crystal, system, method, remark, result
a-Nb2O5, "reaction Nb-O + HBr → Nb-Br + H-O of one molecule with one Nb-O bond, local geometry of one site selected for a low transition state: Nb–O 2.09 Å, Nb–O–Nb 127°, 5 O nearest neighbours at the attacked Nb, 2 Nb at the leaving O", PBE0-D3(BJ) on r²SCAN+rVV10 geometries, a learned potential made the glass, calculated gap of the cell at Γ (before the molecule comes) 5.09 eV
a-Zn2SiO4, "reaction Zn-O + HCl → Zn-Cl + H-O of one molecule with one Zn-O bond, reaction at one typical 2 Å bond, where the attacked Zn has 5 O ligands and the departing O binds 4 Zn at 87°, 119° and 126° to that bond", PBE0-D3(BJ) on r²SCAN+rVV10 geometries, a learned potential made the glass; the molecule falls apart with no barrier, calculated gap of the cell at Γ (in the product) 4.81 eV
a-HfO2, "reaction Hf-O + H2S → Hf-SH + H-O of one molecule with one Hf-O bond, one site selected for a low-lying transition state and product, d(Hf–O) = 2.08 Å, ∠Hf–O–Hf = 106° and 147° involving this bond, attacked Hf with 6 O neighbors, leaving O with 3 Hf", PBE0-D3(BJ) on r²SCAN+rVV10 geometries, a learned potential made the glass, "calculated gap of the cell at Γ (before the molecule comes) 6.44 eV; calculated gap of the cell at Γ (with the molecule beside it, before it reacts) 6.02 eV"
"amorphous SiO2 of ordinary density, built by bond switching", "reaction Si-O + HCl → Si-Cl + H-O of one molecule with one Si-O bond, at one 1.62 Å bond picked as typical, with the attacked Si bonded to 4 O, and the leaving O to 2 Si at an angle of 156° to the bond", PBE0-D3(BJ) on r²SCAN+rVV10 geometries, the glass is a bond-switching model; the attacked bond doesn't fully break, calculated gap of the cell at Γ (at the transition state) 6.55 eV; calculated gap of the cell at Γ (in the product) 6.72 eV
amorphous Hf2Si2O5N2, "reaction Hf-N + HCl → Hf-Cl + H-N of one molecule with one Hf-N bond, at one 2.12 Å bond picked for a low transition state, with the attacked Hf bonded to 3 O and 2 N, and the leaving N to 1 Si and 2 Hf at angles of 99° and 135° to the bond", PBE0-D3(BJ) on r²SCAN+rVV10 geometries, a learned potential made the glass, "calculated gap of the cell at Γ (before the molecule comes) 4.96 eV; calculated gap of the cell at Γ (with the molecule beside it, before it reacts) 4.98 eV"
a-InGaZnO4, "reaction In-O + H2S → In-SH + H-O of one molecule with one In-O bond, at one 2.07 Å bond picked for a low transition state and for a low product, with the attacked In bonded to 5 O, and the leaving O to 1 Zn, 2 Ga and 1 In at angles of 93°, 117° and 129° to the bond", PBE0-D3(BJ) on r²SCAN+rVV10 geometries, a learned potential made the glass, calculated gap of the cell at Γ (before the molecule comes) 3.34 eV
x = 1.5 composition of a-SiOₓ modeled by Si44O66, "reaction Si-O + NH3 → Si-NH2 + H-O of one molecule with one Si-O bond, at a typical Si–O–Si linkage of 156°, breaking bond 1.63 Å, target Si bonded to 4 O, leaving O to 2 Si", PBE0-D3(BJ) on r²SCAN+rVV10 geometries, the glass is a bond-switching model, "calculated gap of the cell at Γ (before the molecule comes) 4.58 eV; calculated gap of the cell at Γ (with the molecule beside it, before it reacts) 4.64 eV; calculated gap of the cell at Γ (at the transition state) 4.53 eV; calculated gap of the cell at Γ (in the product) 4.47 eV"
Si32P4O74 supercell representing PSG with Si/P = 8, "reaction P-O + CH3OH → P-OCH3 + H-O of one molecule with one P-O bond, one scissile bond (1.59 Å, chosen for a low TS), attacked P center bound to 4 O, leaving-group O to 1 P and 1 Si at 136° to the scissile bond", r²SCAN+rVV10, the glass is a bond-switching model, "calculated gap of the cell at Γ (before the molecule comes) 5.94 eV; calculated gap of the cell at Γ (with the molecule beside it, before it reacts) 4.51 eV; calculated gap of the cell at Γ (in the product) 5.91 eV"
a-HfSiO4, "reaction Si-O + CH3OH → Si-OCH3 + H-O of one molecule with one Si-O bond, one scissile bond (1.6 Å, chosen for a low TS), attacked Si center bound to 4 O, leaving-group O to 1 Si and 1 Hf at 151° to the scissile bond", PBE0-D3(BJ) on r²SCAN+rVV10 geometries, a learned potential made the glass, "calculated gap of the cell at Γ (before the molecule comes) 6.72 eV; calculated gap of the cell at Γ (with the molecule beside it, before it reacts) 6.81 eV"
a-Ta2O5, "reaction Ta-O + HCl → Ta-Cl + H-O of one molecule with one Ta-O bond, single reaction site picked for a low TS: breaking bond 2.01 Å, first shell of attacked Ta 5 O, first shell of leaving O 3 Ta, angles to the bond at leaving atom 100° and 141°", PBE0-D3(BJ) on r²SCAN+rVV10 geometries, a learned potential made the glass; the attacked bond doesn't fully break, calculated gap of the cell at Γ (at the transition state) 5.35 eV; calculated gap of the cell at Γ (in the product) 5.14 eV
a-MgSiO3, "reaction Si-O + HCl → Si-Cl + H-O of one molecule with one Si-O bond, local environment of one typical 1.62 Å bond: 4 O around the attacked Si, 1 Si and 2 Mg around the leaving O, whose remaining bonds make 97° and 129° with that bond", PBE0-D3(BJ) on r²SCAN+rVV10 geometries, a learned potential made the glass; the molecule splits at another bond first, calculated gap of the cell at Γ (in the product) 6.42 eV
a-Y2Si2O7, "reaction Y-O + NH3 → Y-NH2 + H-O of one molecule with one Y-O bond, for one 2.37 Å bond chosen as representative, with 7 O around the Y under attack and 1 Si plus 2 Y around the leaving O, at 87° and 129° to the bond", r²SCAN+rVV10, a learned potential made the glass; the attacked bond doesn't fully break, calculated gap of the cell at Γ (at the transition state) 4.84 eV; calculated gap of the cell at Γ (in the product) 4.81 eV
a-Al2SiO5, "reaction Al-O + H2 → Al-H + H-O of one molecule with one Al-O bond, single reaction site picked for a low TS: breaking bond 1.92 Å, first shell of attacked Al 5 O, first shell of leaving O 3 Al, angles to the bond at leaving atom 124° and 127°", PBE0-D3(BJ) on r²SCAN+rVV10 geometries, a learned potential made the glass, "calculated gap of the cell at Γ (before the molecule comes) 6.62 eV; calculated gap of the cell at Γ (with the molecule beside it, before it reacts) 6.75 eV; calculated gap of the cell at Γ (at the transition state) 6.78 eV; calculated gap of the cell at Γ (in the product) 6.71 eV"
"silicon (amorphous, hydrogenated, 10 at.% H, cell formula H12Si108)", "reaction Si-H + H2S → Si-SH + H2 of one molecule with one Si-H bond, one 1.5 Å site chosen for a low transition-state energy, attacked Si having 1 H and 3 Si nearest neighbours, leaving H having 1 Si", PBE0-D3(BJ) on r²SCAN+rVV10 geometries, "a learned potential made the glass; the highest of 3 saddles; a higher saddle may lie on the way; the gap nearly closes, so one determinant may be unreliable", calculated gap of the cell at Γ (at the transition state) 1.50 eV
a-SrTiO3, "reaction Sr-O + HCl → Sr-Cl + H-O of one molecule with one Sr-O bond, at one 2.48 Å bond chosen for a low-lying TS, where the attacked Sr has 7 O neighbors and the leaving O has 1 Ti and 3 Sr, at 96°, 98° and 156° to the bond", PBE0-D3(BJ) on r²SCAN+rVV10 geometries, a learned potential made the glass; the molecule falls apart with no barrier; the attacked bond doesn't fully break, calculated gap of the cell at Γ (in the product) 5.33 eV
organosilica glass (SiCOH) with equimolar CH3 and Si (model composition Si22C22O33H66), "reaction Si-CH3 + HBr → Si-Br + CH4 of one molecule with one Si-CH3 bond, single typical site: bond length 1.84 Å, Si under attack with 3 O and 1 C neighbors, departing C with 3 H and 1 Si neighbors and angles to the bond of 109°, 112° and 112°", PBE0-D3(BJ) on r²SCAN+rVV10 geometries, the glass is a bond-switching model, "calculated gap of the cell at Γ (before the molecule comes) 7.60 eV; calculated gap of the cell at Γ (with the molecule beside it, before it reacts) 7.72 eV; calculated gap of the cell at Γ (at the transition state) 5.53 eV; calculated gap of the cell at Γ (in the product) 7.63 eV"
amorphous Al3O3N, "reaction Al-N + H2 → Al-H + H-N of one molecule with one Al-N bond, at one 1.92 Å bond picked for a low transition state, with the attacked Al bonded to 1 O and 3 N, and the leaving N to 4 Al at angles of 101°, 106° and 133° to the bond", PBE0-D3(BJ) on r²SCAN+rVV10 geometries, a learned potential made the glass, "calculated gap of the cell at Γ (before the molecule comes) 5.61 eV; calculated gap of the cell at Γ (with the molecule beside it, before it reacts) 5.72 eV; calculated gap of the cell at Γ (at the transition state) 5.39 eV; calculated gap of the cell at Γ (in the product) 5.81 eV"
Si28B6P4O75 model of BPSG with three B and two P for every 14 Si, "reaction B-O + HBr → B-Br + H-O of one molecule with one B-O bond, one scissile bond (1.38 Å, chosen for a low TS), attacked B center bound to 3 O, leaving-group O to 1 B and 1 Si at 127° to the scissile bond", PBE0-D3(BJ) on r²SCAN+rVV10 geometries, the glass is a bond-switching model, "calculated gap of the cell at Γ (before the molecule comes) 7.73 eV; calculated gap of the cell at Γ (with the molecule beside it, before it reacts) 6.79 eV; calculated gap of the cell at Γ (at the transition state) 6.38 eV; calculated gap of the cell at Γ (in the product) 7.10 eV"
amorphous Si40O40N18C10H14 cell representing SiOCN with 11 at.% H, "reaction Si-N + HBr → Si-Br + H-N of one molecule with one Si-N bond, one reaction site chosen for its low-lying saddle point, scissile bond 1.69 Å, target Si with a first shell of 2 O and 2 N, leaving N with 1 H and 2 Si at 117° and 135° to the scissile bond", PBE0-D3(BJ) on r²SCAN+rVV10 geometries, the glass is a bond-switching model; the highest of 2 saddles; the attacked bond doesn't fully break, calculated gap of the cell at Γ (at the transition state) 5.74 eV
"silicon-rich a-SiN:H ([H] = 13 at.%, cell composition Si52N56H16)", "reaction Si-Si + NH3 → Si-NH2 + H-Si of one molecule with one Si-Si bond, single site chosen for a low-energy TS: bond length 2.6 Å, Si under attack bound to 2 N and 2 Si, departing Si bound to 1 N and 3 Si with angles of 109°, 112° and 126° to that bond", PBE0-D3(BJ) on r²SCAN+rVV10 geometries, the glass is a bond-switching model; a higher saddle may lie on the way, calculated gap of the cell at Γ (at the transition state) 3.42 eV
amorphous SnO2, "reaction Sn-O + NH3 → Sn-NH2 + H-O of one molecule with one Sn-O bond, at one 2.05 Å bond picked for a low transition state, with the attacked Sn bonded to 5 O, and the leaving O to 3 Sn at angles of 106° and 126° to the bond", PBE0-D3(BJ) on r²SCAN+rVV10 geometries, a learned potential made the glass; the attacked bond doesn't fully break, calculated gap of the cell at Γ (at the transition state) 3.08 eV; calculated gap of the cell at Γ (in the product) 3.02 eV
"amorphous Si40C44H60 (SiC:H, [H] = 42 at.%)", "reaction Si-CH3 + HBr → Si-Br + CH4 of one molecule with one Si-CH3 bond, d(Si–C) = 1.89 Å, bond selected for a low-lying product, attacked Si 4-fold coordinated by C, leaving C bonded to 3 H and 1 Si, angles 104°, 109°, 122° to the bond", PBE0-D3(BJ) on r²SCAN+rVV10 geometries, the glass is a bond-switching model; the highest of 2 saddles; a higher saddle may lie on the way, calculated gap of the cell at Γ (at the transition state) 4.35 eV
a-TiO2, "reaction Ti-O + HCl → Ti-Cl + H-O of one molecule with one Ti-O bond, attack on Ti bonded to 6 O, cleaving one typical 2.02 Å bond to O that links 3 Ti, at 101° and 138° to that bond", r²SCAN+rVV10, a learned potential made the glass; the molecule splits at another bond first; the attacked bond doesn't fully break, calculated gap of the cell at Γ (in the product) 2.96 eV
x = 1.75 composition of a-SiOₓ modeled by Si40O70, "reaction Si-O + HCl → Si-Cl + H-O of one molecule with one Si-O bond, at a typical Si–O–Si linkage of 127°, breaking bond 1.62 Å, target Si bonded to 4 O, leaving O to 2 Si", PBE0-D3(BJ) on r²SCAN+rVV10 geometries, the glass is a bond-switching model, "calculated gap of the cell at Γ (before the molecule comes) 6.54 eV; calculated gap of the cell at Γ (with the molecule beside it, before it reacts) 6.53 eV; calculated gap of the cell at Γ (at the transition state) 6.60 eV; calculated gap of the cell at Γ (in the product) 6.63 eV"
amorphous GeS2, "reaction S-S + HBr → S-Br + H-S of one molecule with one S-S bond, at one 2.06 Å bond picked as typical, with the attacked S bonded to 1 S and 1 Ge, and the leaving S to 1 S and 1 Ge at an angle of 94° to the bond", PBE0-D3(BJ) on r²SCAN+rVV10 geometries, a learned potential made the glass, "calculated gap of the cell at Γ (before the molecule comes) 2.73 eV; calculated gap of the cell at Γ (with the molecule beside it, before it reacts) 2.73 eV; calculated gap of the cell at Γ (at the transition state) 2.70 eV; calculated gap of the cell at Γ (in the product) 2.71 eV"
amorphous WO3, "reaction W-O + H2S → W-SH + H-O of one molecule with one W-O bond, at one 1.93 Å bond picked as typical, with the attacked W bonded to 6 O, and the leaving O to 2 W at an angle of 109° to the bond", PBE0-D3(BJ) on r²SCAN+rVV10 geometries, "a learned potential made the glass; its cells are open ones, with large voids", "calculated gap of the cell at Γ (before the molecule comes) 4.51 eV; calculated gap of the cell at Γ (with the molecule beside it, before it reacts) 2.35 eV"
a-As2Se3, "reaction As-Se + HCl → As-Cl + H-Se of one molecule with one As-Se bond, one site selected for a low-lying transition state and product, d(As–Se) = 2.43 Å, ∠As–Se–As = 88°, attacked As with 3 Se neighbors, leaving Se with 2 As", PBE0-D3(BJ) on r²SCAN+rVV10 geometries, a learned potential made the glass, "calculated gap of the cell at Γ (before the molecule comes) 2.62 eV; calculated gap of the cell at Γ (with the molecule beside it, before it reacts) 2.56 eV; calculated gap of the cell at Γ (in the product) 2.60 eV"
borosilicate glass with four B to 15 Si (modelled as Si30B8O72), "reaction Si-O + HCl → Si-Cl + H-O of one molecule with one Si-O bond, at one 1.63 Å bond picked for a low product, with the attacked Si bonded to 4 O, and the leaving O to 1 B and 1 Si at an angle of 137° to the bond", r²SCAN+rVV10, the glass is a bond-switching model, "calculated gap of the cell at Γ (before the molecule comes) 6.21 eV; calculated gap of the cell at Γ (with the molecule beside it, before it reacts) 5.89 eV; calculated gap of the cell at Γ (at the transition state) 5.60 eV; calculated gap of the cell at Γ (in the product) 6.30 eV"
amorphous Si4O5N2, "reaction Si-O + H2 → Si-H + H-O of one molecule with one Si-O bond, at one 1.65 Å bond picked as typical, with the attacked Si bonded to 2 O and 2 N, and the leaving O to 2 Si at an angle of 139° to the bond", PBE0-D3(BJ) on r²SCAN+rVV10 geometries, a learned potential made the glass; the highest of 2 saddles, calculated gap of the cell at Γ (at the transition state) 6.48 eV